Simulation summary

Q: What does r²SCAN+rVV10 give for C$_{13}$H$_{8}$BrNOS (P2$_{1}$)?
A: The second-order elastic constant C$_{46}$ is 1.3 GPa.

Task: estimate the r2SCAN meta-GGA result for Co(IO3)2 (P21).
Answer: second-order elastic constant C$_{44}$ 30.4 GPa, second-order elastic constant C$_{55}$ 30.9 GPa, second-order elastic constant C$_{66}$ 19.5 GPa, second-order elastic constant C$_{15}$ 1.2 GPa, second-order elastic constant C$_{25}$ -0.5 GPa and second-order elastic constant C$_{35}$ 0.1 GPa

Q: What does r²SCAN+rVV10 give for GaTlSe$_{2}$ (I4/mcm)?
A: The second-order elastic constant C$_{11}$ is 53.1 GPa, the second-order elastic constant C$_{12}$ is 22.1 GPa, the second-order elastic constant C$_{13}$ is 18.8 GPa, the second-order elastic constant C$_{33}$ is 99.2 GPa, the second-order elastic constant C$_{44}$ is 16.7 GPa and the second-order elastic constant C$_{66}$ is 13.5 GPa.

Q: What does r2SCAN meta-GGA give for V4C3 (R-3m)?
A: The second-order elastic constant C$_{11}$ is 554 GPa, the second-order elastic constant C$_{12}$ is 138 GPa, the second-order elastic constant C$_{13}$ is 138 GPa, the second-order elastic constant C$_{33}$ is 521 GPa, the second-order elastic constant C$_{44}$ is 124 GPa and the second-order elastic constant C$_{14}$ is 26.8 GPa.

Task: estimate the r2SCAN meta-GGA result for Y$_{5}$GeAs$_{4}$ (I4/m).
Answer: second-order elastic constant C$_{16}$ 21.1 GPa

Task: estimate the r2SCAN meta-GGA result for CaReO$_{4}$Cl·2H$_{2}$O (Cmcm).
Answer: second-order elastic constant C$_{44}$ 24.4 GPa, second-order elastic constant C$_{55}$ 20.1 GPa and second-order elastic constant C$_{66}$ 17.1 GPa

Q: What does r2SCAN meta-GGA give for Au$_{2}$Cu$_{3}$La$_{2}$ (C2/m)?
A: The second-order elastic constant C$_{11}$ is 125 GPa, the second-order elastic constant C$_{12}$ is 72.1 GPa, the second-order elastic constant C$_{13}$ is 50.1 GPa, the second-order elastic constant C$_{22}$ is 129 GPa, the second-order elastic constant C$_{23}$ is 59.3 GPa and the second-order elastic constant C$_{33}$ is 109 GPa.

Q: What does r2SCAN meta-GGA give for GaPt$_{2}$Ca$_{2}$Ge$_{3}$ (Cm)?
A: The second-order elastic constant C$_{46}$ is -0.3 GPa.